Computed values

At the HSE level, Lu2C3N6 (R-3c, #167) shows a computed band gap of 5.43 eV.
At the DFT-LDA level, Cs3AgTe (P63/m, #176) (-0.5% uniaxial strain along [0001]) shows a computed band gap of 0.00 eV.